Relaxed structures from a DFT study of Sn on Ga's site at the As core of the 90° Shockley partial in GaAs (F-43m)

They can include metastable forms and reference structures, such as a clean host or a free molecule. Learned potentials proposed many of the starting structures, and made any amorphous part.

The defect in the dipole's cell (As288Ga287Sn, charge -3), relaxed in r2SCAN:
576
Lattice="19.6274 -19.6999 0.0151 21.968 19.6999 -0.0305 0 0 16.0337" pbc="T T T"
As 20.442 -16.832 0.018
Ga 22.729 -16.003 0.017
As 15.7 -13.521 0.01
As 22.626 -13.548 0.012
Ga 18.014 -12.707 0.013
As 10.984 -10.257 0.017
As 24.865 -10.253 0.002
As 17.973 -10.246 0.011
Ga 20.29 -9.434 0.009
As 20.313 -6.977 0.01
As 27.158 -7.027 0
Ga 22.631 -6.156 0.007
Ga 29.457 -6.245 0.01
Ga 8.593 -6.126 0.018
Ga 15.695 -6.138 0.003
As 29.467 -3.84 0.016
As 8.501 -3.667 0.021
As 15.818 -3.682 -0.001
As 22.74 -3.702 0.005
As 36.203 -3.742 -0.001
Ga 3.816 -2.875 0.019
Ga 18.177 -2.867 0.007
Ga 25.064 -2.876 0.007
As 31.29 -0.533 0.027
As 18.519 -0.422 0.008
Ga 27.923 0.287 0.026
Ga 1.139 0.411 0.032
Ga 20.848 0.413 0.003
As 28.238 2.767 -0.012
As 21.152 2.864 0.004
As 14.362 3.006 -0.005
Ga 30.661 3.529 0.007
Ga 23.5 3.682 0.01
Ga 37.782 3.717 -0.02
Ga 16.644 3.762 0.004
As 30.633 6.047 0.009
As 23.596 6.144 0.002
As 16.712 6.197 0.004
Ga 25.936 6.943 0.007
Ga 32.954 6.948 -0.008
Ga 19.008 6.999 -0.002
As 12.13 9.43 -0.013
As 19.023 9.446 -0.002
As 25.956 9.413 -0.001
Ga 14.425 10.236 0.009
Ga 28.282 10.235 0.006
Ga 21.324 10.264 -0.006
As 14.388 12.673 0.031
As 21.281 12.719 -0.01
As 28.249 12.706 -0.007
Ga 16.666 13.511 -0.009
Ga 23.586 13.535 -0.011
As 23.48 15.991 -0.017
Ga 18.837 16.816 -0.021
Ga 31.714 -2.926 0.061
As 3.475 -0.422 0.087
Ga 7.917 0.396 0.063
Ga 13.876 0.627 0.276
Ga 11.639 0.617 1.311
Ga 12.171 -6.055 1.946
As 12.231 -3.572 1.856
As 10.973 2.939 1.901
Ga 8.713 7.026 1.949
As 16.993 -16.813 2.02
Ga 19.293 -15.991 2.023
As 19.178 -13.537 2.018
As 26.056 -13.503 1.992
Ga 14.521 -12.699 2.02
Ga 21.479 -12.721 2.015
As 21.433 -10.269 2.012
As 14.488 -10.229 2.011
As 28.311 -10.245 1.99
Ga 30.619 -9.466 2.005
Ga 9.818 -9.404 2.027
Ga 16.815 -9.414 2.018
Ga 23.732 -9.443 2.012
As 16.839 -6.952 2.023
As 23.743 -7.001 2.012
As 30.594 -7.043 2.014
As 9.825 -6.908 2.017
Ga 26.045 -6.192 2.007
Ga 32.868 -6.189 2.045
Ga 19.174 -6.145 2.017
As 26.112 -3.761 2.01
As 5.029 -3.681 2.031
As 19.292 -3.688 2.023
Ga 21.633 -2.861 2.012
Ga 28.396 -2.923 2.013
Ga 35.07 -2.931 2.015
Ga 14.671 -2.809 1.982
As 34.965 -0.466 1.961
As 21.957 -0.416 2.006
Ga 17.485 0.414 2.034
Ga 24.333 0.391 1.977
Ga 39.309 0.432 1.983
As 24.668 2.845 1.998
As 31.941 2.846 2.045
As 4.25 2.869 2.006
As 17.719 2.872 2.006
Ga 27.075 3.608 2.011
Ga 20.028 3.696 2.007
Ga 34.276 3.687 2.006
Ga 6.501 3.757 1.966
Ga 13.216 3.83 1.972
As 27.111 6.095 2
As 13.274 6.248 2.001
As 20.134 6.154 2.001
As 34.172 6.153 1.995
Ga 29.464 6.893 2.02
Ga 15.576 7.006 2.006
Ga 22.449 6.975 2.003
As 15.576 9.442 2.011
As 22.477 9.437 1.999
As 29.474 9.396 2.003
Ga 17.868 10.259 2
Ga 24.795 10.255 1.999
As 17.824 12.705 1.996
As 24.764 12.719 1.996
Ga 20.112 13.532 1.992
Ga 27.082 13.555 2
As 20.004 15.985 1.983
Ga 22.286 16.812 1.983
As 21.992 19.272 1.989
As 32.804 -3.752 2.085
Ga 7.346 -2.798 2.068
As 28.914 -0.574 2.056
As 15.197 -0.399 2.061
Ga 4.667 0.42 2.075
As 7.047 -0.342 2.21
Sn 32.429 0.22 2.189
As 11.75 -0.363 3.635
Ga 11.184 -2.752 3.916
Ga 9.864 3.811 3.931
As 9.854 6.241 3.944
As 20.45 -16.828 4.029
Ga 22.74 -15.998 4.029
As 15.704 -13.527 4.024
As 22.628 -13.547 4.02
Ga 18.017 -12.711 4.024
Ga 24.918 -12.717 4.012
As 10.983 -10.27 4.026
As 17.976 -10.253 4.019
As 24.87 -10.273 4.012
Ga 27.165 -9.458 4
Ga 13.302 -9.391 4.009
Ga 20.291 -9.439 4.018
As 20.316 -6.984 4.017
As 27.156 -7.032 4.011
As 13.315 -6.901 3.986
Ga 29.456 -6.252 4.02
Ga 22.628 -6.156 4.015
Ga 15.67 -6.109 4.025
Ga 8.67 -6.013 4.027
As 29.44 -3.853 4.019
As 22.736 -3.707 4.016
As 36.228 -3.741 4.013
As 15.76 -3.643 4.034
As 8.697 -3.503 4.034
Ga 3.787 -2.886 4.022
Ga 25.055 -2.883 4.016
Ga 18.142 -2.85 4.022
As 3.461 -0.428 4.025
As 25.361 -0.445 4.01
As 38.261 -0.415 4.007
Ga 27.741 0.248 4.018
Ga 1.144 0.416 4.011
Ga 14.047 0.399 4.049
Ga 20.84 0.414 4.027
Ga 35.949 0.434 3.985
As 28.202 2.734 4.019
As 14.288 2.874 3.958
As 21.161 2.865 4.005
As 35.478 2.871 4.015
As 7.583 2.999 3.995
Ga 16.584 3.691 4.002
Ga 23.51 3.68 3.996
Ga 37.785 3.714 4.002
As 30.63 6.015 4.028
As 16.684 6.148 4.005
As 23.608 6.148 3.998
Ga 32.948 6.93 4.006
Ga 12.144 7.035 4.002
Ga 18.987 6.967 4.003
Ga 25.947 6.958 3.994
As 19.01 9.421 4
As 25.977 9.435 3.996
As 12.132 9.459 4.004
Ga 21.312 10.248 4.001
Ga 14.43 10.252 4.011
Ga 28.31 10.273 3.998
As 14.397 12.685 4.019
As 21.271 12.705 3.996
As 28.309 12.765 3.995
Ga 16.678 13.514 4.004
Ga 23.574 13.524 3.996
As 23.46 15.98 3.991
Ga 18.858 16.819 3.993
Ga 31.668 -2.922 4.107
As 18.492 -0.406 4.08
Ga 30.639 3.479 4.079
Ga 8.081 0.61 4.297
As 31.197 -0.529 4.37
Ga 10.316 0.605 5.334
As 34.86 -0.452 5.95
As 10.949 2.928 5.91
As 16.991 -16.823 6.043
Ga 19.291 -15.996 6.038
As 19.177 -13.54 6.032
As 26.053 -13.503 6.029
Ga 14.507 -12.712 6.023
Ga 21.48 -12.722 6.028
As 21.434 -10.268 6.024
As 28.313 -10.252 6.002
As 14.481 -10.241 6.01
Ga 30.614 -9.458 6.023
Ga 9.815 -9.407 6.026
Ga 16.81 -9.429 6.02
Ga 23.734 -9.439 6.014
As 16.839 -6.969 6.015
As 23.747 -6.994 6.02
As 30.601 -7.036 6.026
As 9.822 -6.912 6.029
Ga 19.171 -6.156 6.018
Ga 26.051 -6.183 6.015
Ga 32.888 -6.228 6.047
Ga 12.165 -6.058 6.01
As 26.121 -3.75 6.026
As 5.003 -3.712 6.017
As 19.287 -3.702 6.015
As 12.217 -3.569 6.008
Ga 21.623 -2.873 6.015
Ga 28.403 -2.9 6.008
Ga 35.074 -2.91 6.003
Ga 7.306 -2.819 6.017
As 28.864 -0.537 6.027
As 21.936 -0.426 6.02
Ga 24.259 0.41 5.994
Ga 39.347 0.424 6.013
As 4.245 2.873 6.021
As 17.696 2.868 6.012
As 24.639 2.857 6.005
Ga 27.027 3.647 5.983
Ga 13.24 3.723 5.972
Ga 20.021 3.683 6.005
Ga 34.238 3.66 6.032
Ga 6.507 3.757 6.024
As 20.129 6.146 6.007
As 27.093 6.123 6
As 34.16 6.133 6.01
As 13.264 6.172 5.988
Ga 29.445 6.918 6.004
Ga 8.716 7.013 5.965
Ga 15.558 6.983 6.005
Ga 22.447 6.963 6.001
As 15.569 9.427 6.011
As 22.473 9.425 6.002
As 29.465 9.412 6.003
Ga 17.867 10.238 6.004
Ga 24.792 10.24 5.999
As 17.832 12.683 5.999
As 24.754 12.702 5.997
Ga 20.116 13.526 6.003
Ga 27.069 13.531 5.993
As 20.014 15.98 5.999
Ga 22.297 16.815 6.003
As 22.049 19.281 6.014
As 32.841 -3.804 6.062
Ga 14.625 -2.781 6.061
As 6.762 -0.407 6.099
Ga 4.484 0.409 6.064
Ga 17.306 0.422 6.077
As 31.931 2.755 6.107
As 14.913 -0.33 6.202
Ga 32.512 0.31 6.232
As 10.205 -0.388 7.64
Ga 10.808 -2.778 7.916
Ga 27.655 0.346 7.898
Ga 9.88 3.776 7.929
As 20.454 -16.831 8.043
Ga 22.738 -15.998 8.038
As 15.684 -13.539 8.032
As 22.635 -13.541 8.031
Ga 18.002 -12.717 8.034
Ga 24.914 -12.677 8.021
As 10.975 -10.272 8.035
As 17.964 -10.256 8.029
As 24.879 -10.238 8.019
Ga 13.304 -9.428 8.016
Ga 20.283 -9.439 8.027
Ga 27.182 -9.431 8.006
As 13.342 -6.952 7.993
As 20.305 -6.984 8.028
As 27.192 -6.993 8.015
Ga 22.621 -6.159 8.024
Ga 29.497 -6.196 8.028
Ga 8.592 -6.125 8.033
Ga 15.687 -6.145 8.022
As 29.527 -3.761 8.013
As 36.22 -3.778 7.997
As 8.501 -3.667 8.037
As 15.81 -3.688 8.017
As 22.72 -3.706 8.029
Ga 3.819 -2.879 8.039
Ga 18.168 -2.87 8.024
Ga 25.037 -2.875 8.013
As 18.506 -0.425 8.024
As 25.308 -0.429 8.013
As 38.243 -0.436 8.008
Ga 20.829 0.417 8.011
Ga 35.921 0.36 7.957
As 28.144 2.797 7.999
As 35.456 2.811 8.022
As 7.64 2.877 8.003
As 21.146 2.866 8.015
As 14.365 3.004 8.009
Ga 30.565 3.554 8.038
Ga 23.493 3.685 8.008
Ga 37.758 3.699 8.018
Ga 16.647 3.761 8.016
As 23.593 6.146 8.012
As 30.598 6.061 8.016
As 9.848 6.209 7.963
As 16.713 6.198 8.013
Ga 25.931 6.948 8.008
Ga 32.93 6.929 8.008
Ga 12.146 6.992 7.989
Ga 19.012 6.995 8.012
As 12.136 9.419 7.995
As 19.024 9.443 8.012
As 25.953 9.416 8.009
Ga 14.429 10.229 8.019
Ga 28.28 10.235 8.009
Ga 21.326 10.257 8.009
As 14.395 12.663 8.039
As 21.283 12.711 8.008
As 28.248 12.705 8.004
Ga 16.679 13.485 8
Ga 23.588 13.528 8.007
As 23.484 15.984 8.005
Ga 18.846 16.8 8.003
Ga 31.832 -3.012 8.135
As 3.49 -0.424 8.116
Ga 1.161 0.412 8.074
Ga 7.918 0.395 8.079
Ga 13.881 0.624 8.29
As 32.359 -0.632 8.552
Ga 11.642 0.614 9.325
As 34.652 -0.59 9.812
As 12.229 -3.572 9.873
As 28.661 -0.473 9.934
As 10.976 2.936 9.916
As 16.999 -16.826 10.037
Ga 19.296 -15.992 10.042
As 19.177 -13.538 10.034
As 26.055 -13.508 10.009
Ga 14.464 -12.76 10.034
Ga 21.481 -12.718 10.031
As 14.459 -10.273 10.027
As 21.438 -10.264 10.028
As 28.308 -10.257 10.005
Ga 30.618 -9.501 10.012
Ga 9.814 -9.402 10.04
Ga 16.791 -9.441 10.034
Ga 23.74 -9.432 10.026
As 30.6 -7.084 10.015
As 16.823 -6.972 10.04
As 23.757 -6.985 10.024
As 9.823 -6.907 10.032
Ga 19.159 -6.158 10.034
Ga 26.065 -6.17 10.015
Ga 12.168 -6.055 9.962
As 5.032 -3.686 10.049
As 19.273 -3.699 10.043
As 26.141 -3.722 10.012
Ga 35.088 -2.995 10.009
Ga 21.609 -2.866 10.031
Ga 28.453 -2.931 10.014
Ga 14.669 -2.809 10.001
As 21.888 -0.415 10.042
Ga 24.227 0.418 10.015
Ga 39.299 0.417 10.018
As 4.255 2.865 10.025
As 17.72 2.874 10.022
As 24.627 2.861 10.021
Ga 34.142 3.539 10.008
Ga 27.016 3.649 10.015
Ga 20.031 3.696 10.027
Ga 6.504 3.753 9.983
Ga 13.219 3.826 9.987
As 27.089 6.124 10.02
As 34.098 6.053 10.006
As 13.277 6.243 10.015
As 20.134 6.155 10.02
Ga 29.441 6.919 10.028
Ga 8.711 7.016 9.964
Ga 15.58 6.999 10.02
Ga 22.451 6.973 10.02
As 15.579 9.433 10.024
As 22.477 9.434 10.017
As 29.464 9.413 10.017
Ga 24.797 10.25 10.017
Ga 17.871 10.251 10.019
As 17.826 12.697 10.016
As 24.766 12.714 10.015
Ga 20.114 13.522 10.012
Ga 27.084 13.549 10.016
As 20.007 15.973 10.006
Ga 22.288 16.806 10.005
As 21.988 19.266 10.018
Ga 32.885 -6.291 10.09
Ga 7.348 -2.8 10.086
As 15.197 -0.399 10.081
Ga 4.679 0.418 10.099
Ga 17.485 0.415 10.055
As 31.691 2.736 10.082
As 32.846 -3.875 10.156
As 7.055 -0.344 10.23
Ga 30.943 0.351 10.264
As 11.75 -0.362 11.652
Ga 11.184 -2.752 11.934
Ga 35.723 0.389 11.916
Ga 9.866 3.804 11.947
As 20.457 -16.831 12.042
Ga 22.744 -15.999 12.044
As 15.681 -13.55 12.032
As 22.627 -13.549 12.035
Ga 18.001 -12.724 12.034
Ga 24.916 -12.722 12.027
As 10.978 -10.27 12.038
As 17.968 -10.264 12.033
As 24.865 -10.278 12.026
Ga 27.16 -9.473 12.014
Ga 13.298 -9.395 12.022
Ga 20.286 -9.444 12.031
As 20.314 -6.988 12.03
As 27.147 -7.046 12.02
As 13.313 -6.904 12.002
Ga 29.458 -6.325 12.015
Ga 22.628 -6.156 12.026
Ga 15.666 -6.113 12.042
Ga 8.671 -6.013 12.044
As 29.442 -3.92 12.002
As 22.736 -3.704 12.025
As 36.217 -3.749 12.039
Ga 3.79 -2.89 12.041
Ga 18.135 -2.851 12.044
Ga 25.056 -2.881 12.018
As 3.465 -0.431 12.043
As 25.318 -0.429 12.019
As 38.118 -0.429 11.965
Ga 1.148 0.411 12.028
Ga 27.647 0.356 11.96
As 28.153 2.799 12.038
As 35.43 2.843 11.998
As 14.289 2.875 11.977
As 21.155 2.868 12.034
As 7.584 2.995 12.012
Ga 16.586 3.691 12.021
Ga 23.501 3.69 12.033
Ga 37.757 3.688 11.994
As 16.685 6.147 12.024
As 9.854 6.233 11.96
As 23.604 6.155 12.027
Ga 32.939 6.932 12.013
Ga 12.145 7.022 12.017
Ga 18.987 6.968 12.024
Ga 25.944 6.962 12.03
As 12.132 9.443 12.019
As 19.009 9.422 12.023
As 25.976 9.437 12.022
Ga 14.438 10.212 12.038
Ga 21.313 10.245 12.022
Ga 28.308 10.276 12.021
As 21.271 12.702 12.018
As 28.309 12.766 12.016
Ga 16.675 13.504 12.025
Ga 23.575 13.52 12.015
As 23.462 15.975 12.011
Ga 18.843 16.817 12.003
As 15.755 -3.645 12.053
As 8.698 -3.504 12.052
Ga 31.666 -3.038 12.143
As 18.478 -0.406 12.111
Ga 14.047 0.4 12.068
Ga 20.82 0.418 12.073
Ga 30.576 3.587 12.085
As 30.599 6.08 12.055
As 14.41 12.636 12.065
Ga 8.085 0.608 12.316
As 31.157 -0.641 12.52
Ga 10.318 0.604 13.354
As 28.869 -0.626 13.816
As 10.95 2.927 13.929
As 16.982 -16.824 14.032
Ga 19.287 -16 14.04
As 19.172 -13.543 14.041
As 26.05 -13.508 14.045
Ga 14.514 -12.704 14.035
Ga 21.476 -12.725 14.04
As 21.431 -10.27 14.037
As 28.308 -10.263 14.017
As 14.485 -10.235 14.022
Ga 30.611 -9.477 14.036
Ga 9.817 -9.405 14.044
Ga 16.814 -9.425 14.035
Ga 23.732 -9.443 14.029
As 30.588 -7.059 14.043
As 16.844 -6.966 14.029
As 23.744 -6.996 14.031
As 9.823 -6.911 14.046
Ga 19.176 -6.154 14.034
Ga 26.051 -6.195 14.027
Ga 12.166 -6.056 14.026
As 26.111 -3.753 14.026
As 5.005 -3.713 14.036
As 19.295 -3.699 14.03
As 12.217 -3.568 14.026
Ga 28.426 -3.032 14.006
Ga 21.633 -2.869 14.034
Ga 35.041 -2.931 14.031
Ga 7.307 -2.82 14.035
As 34.794 -0.47 13.975
As 21.962 -0.424 14.048
Ga 39.281 0.417 13.974
As 31.939 2.794 14.045
As 4.245 2.87 14.037
As 17.695 2.869 14.035
As 24.641 2.859 14.04
Ga 13.239 3.724 13.991
Ga 20.019 3.686 14.033
Ga 34.24 3.69 14.019
Ga 6.506 3.754 14.04
As 20.127 6.148 14.03
As 27.097 6.118 14.038
As 13.262 6.173 14.01
As 34.165 6.155 14.015
Ga 8.714 7.005 13.98
Ga 15.56 6.975 14.03
Ga 22.446 6.966 14.029
As 15.572 9.416 14.043
As 22.473 9.427 14.025
As 29.464 9.422 14.033
Ga 17.864 10.244 14.027
Ga 24.792 10.241 14.025
As 17.826 12.693 14.027
As 24.755 12.702 14.019
Ga 20.111 13.532 14.02
Ga 27.07 13.53 14.014
As 20.005 15.989 14.012
Ga 22.29 16.819 14.013
As 22.006 19.281 14.001
Ga 32.876 -6.258 14.07
As 32.819 -3.835 14.115
Ga 14.624 -2.78 14.08
As 6.764 -0.408 14.117
Ga 4.487 0.407 14.079
Ga 17.299 0.424 14.105
Ga 24.295 0.41 14.053
Ga 27.027 3.639 14.052
Ga 29.443 6.933 14.056
As 14.908 -0.328 14.224
Ga 32.52 0.374 14.233
As 10.205 -0.389 15.66
Ga 10.809 -2.779 15.935
Ga 35.915 0.432 15.947
Ga 9.879 3.779 15.947
Ga 24.906 -12.689 16.037
Ga 27.166 -9.455 16.021
Ga 13.315 -9.416 16.031
As 13.348 -6.943 16.008
As 25.477 -0.445 15.994
As 38.228 -0.418 15.999
As 7.639 2.878 16.021
As 35.474 2.874 16.013
As 9.847 6.212 15.981
Ga 12.143 7 16.011
